Computed values

Compound, Space group, Theory, Remark, Result
BeHgS2, R3m, r2SCAN meta-GGA, -, direction-averaged hole mass mh (harmonic mean) 0.409 m0
AgBTeSe, I2_12_12_1, DFT (PBEsol), doubtful, direction-averaged hole mass mh (harmonic mean) 0.602 m0
LaYTl2Te4, P2/m, r2SCAN meta-GGA, -, direction-averaged hole mass mh (harmonic mean) 0.258 m0; highest phonon frequency at q = 0 for the cell used in the calculation 156.6 cm^-1
BaSnTeO6, P-6c2, DFT (PBEsol), -, direction-averaged hole mass mh (harmonic mean) 1.927 m0; Voigt–Reuss–Hill shear modulus 37.09 GPa; E_VRH 97.85 GPa; c11 187.9 GPa; c12 102.3 GPa
LiZnSeCl, R3m, r2SCAN meta-GGA, doubtful, direction-averaged hole mass mh (harmonic mean) 0.368 m0
Hf2SnGeO8, Cmm2, mBJ, -, direction-averaged hole mass mh (harmonic mean) 2.232 m0
LaScNb2O8, I-4, DFT (PBEsol), -, direction-averaged hole mass mh (harmonic mean) 1.683 m0
GdMoN3, Cmcm, mBEEF, doubtful, direction-averaged hole mass mh (harmonic mean) 0.755 m0
kesterite copper cadmium germanium sulfide, -, r2SCAN meta-GGA, -, direction-averaged hole mass mh (harmonic mean) 0.366 m0; highest phonon frequency at q = 0 for the cell used in the calculation 353.6 cm^-1
Sr2LaTaO6, C2/m, HLE16, doubtful, direction-averaged hole mass mh (harmonic mean) 5.719 m0
TlHfS2Cl, P2_1/m, DFT-LDA, doubtful, direction-averaged hole mass mh (harmonic mean) 1.335 m0
LaAlCO, P63mc, r2SCAN meta-GGA, -, direction-averaged hole mass mh (harmonic mean) 1.483 m0